Within isotropic Eliashberg theory in r2SCAN, As2 Mo3 Te2 [R3m] is found to have a r2SCAN superconducting transition temperature from isotropic Eliashberg theory of 0.3 K.
Li8 Nb7 O24 Ta1 [R3] was studied in r²SCAN, where its heat of formation equals -2.81 eV/atom.